{"compound": "vacuum-separated HfO2 (100) slab containing 6 cation planes and constructed from the antipolar orthorhombic structure (space group Pbca)", "system": "hkl in the 10.0 × 5.2 × 5.0 Å cell setting, NH-for-O substitution at 1 per 26 Å² on each face", "method": "r2SCAN+rVV10", "remark": "not checked against measurements", "surface energy (mean of both faces, relative to the crystal and free NH3 and H2O at 0 K) [J/m²]": 3.07, "energy relative to the bulk monoclinic (P21/c) phase and free NH3 and H2O at 0 K [meV per cation]": 864.5, "energy of the crystal that it was cut from relative to the bulk monoclinic (P21/c) phase [meV per cation]": 24.0, "energy change from the bare film (per O replaced by NH, taking up NH3 and giving off H2O, negative if favorable) [eV]": 1.153}
{"compound": "vacuum-separated ZrO2 (210) slab containing 3 cation planes and constructed from the antipolar orthorhombic structure (space group Pbca)", "system": "indices defined for lattice constants 10.1, 5.3, 5.1 Å, nothing adsorbed", "method": "r2SCAN+rVV10", "remark": "not checked against measurements; it may have no barrier to the lower form; only metastable", "surface energy (mean of both faces) [J/m²]": 2.05, "energy relative to the bulk monoclinic (P21/c) phase [meV per cation]": 1598.2, "energy above the lowest structure found for this film [meV per cation]": 24, "magnitude of the difference between its faces' vacuum levels [eV]": 0.26}
{"compound": "freestanding (100)-oriented brookite (Pbca) TiO2 film 6 cation layers thick", "system": "indexed with a = 9.2 Å, b = 5.4 Å, c = 5.1 Å, 1 × (3 O → 2 N) per face per 28 Å² cell", "method": "one-shot HSE06 on r2SCAN+rVV10 orbitals and geometries", "remark": "not checked against measurements", "surface energy (mean of both faces, relative to the crystal and free NH3 and H2O at 0 K) [J/m²]": 3.53, "energy change from the bare film (per 3 O replaced by 2 N, taking up NH3 and giving off H2O, negative if favorable) [eV]": 4.450, "change in ionisation energy from the bare film (from the bulk band edge, mean of both faces) [eV]": -1.31}
{"compound": "free-standing Hf0.5Zr0.5O2 slab (parent phase: monoclinic P21/c, orientation: (111), cation layers: 5)", "system": "alternating Hf and Zr planes, +3% biaxial strain, clean surfaces", "method": "PBEsol on r2SCAN+rVV10 geometries", "remark": "not checked against measurements", "surface energy (mean of both faces, relative to the equally strained crystal) [J/m²]": 1.43, "energy relative to the bulk monoclinic (P21/c) phase without strain [meV per cation]": 520.4, "energy of the equally strained crystal that it was cut from relative to the bulk monoclinic (P21/c) phase without strain [meV per cation]": 57.1, "magnitude of the difference between its faces' vacuum levels [eV]": 0.02}
{"compound": "substrate-free film of 6 cation layers cut parallel to (10-10) from a wurtzite-type ZnO crystal (P63mc)", "system": "2×1 supercell, 1 NH3 adsorbed on each surface per 34 Å² cell", "method": "PBEsol on r2SCAN+rVV10 geometries", "remark": "not checked against measurements", "surface energy (mean of both faces, relative to the crystal and free NH3 at 0 K) [J/m²]": 0.39, "energy relative to the bulk wurtzite (P63mc) phase and free NH3 at 0 K [meV per cation]": 67.3, "energy change from the bare film (per NH3 taken up, negative if favorable) [eV]": -1.288}
{"compound": "substrate-free film of 6 cation layers cut parallel to (10-10) from a wurtzite-type AlN crystal (P63mc)", "system": "2×1 supercell, 2 H2O adsorbed on each surface per 31 Å² cell", "method": "r2SCAN on r2SCAN+rVV10 geometries", "remark": "the same calculation in r2SCAN+rVV10 missed its lab check", "surface energy (mean of both faces, relative to the crystal and free H2O at 0 K) [J/m²]": -0.99, "energy change from the bare film (per H2O taken up, negative if favorable) [eV]": -3.304}
{"compound": "β-Ga2O3(-201) slab in vacuum (6 cation layers, bulk space group C2/m)", "system": "indexed on a 12.2 × 3.0 × 5.8 Å cell, 2×1 cell, with 1 × (O replaced by 2 F) on each face per 45 Å² cell", "method": "one-shot HSE06 on r2SCAN+rVV10 orbitals and geometries", "remark": "not checked against measurements", "surface energy (mean of both faces, relative to the crystal and free HF and H2O at 0 K) [J/m²]": 0.31, "energy relative to the bulk β (C2/m) phase and free HF and H2O at 0 K [meV per cation]": 71.8, "energy change from the bare film (per O replaced by 2 F, taking up HF and giving off H2O, negative if favorable) [eV]": -1.786, "change in ionisation energy from the bare film (from the bulk band edge, mean of both faces) [eV]": 1.24}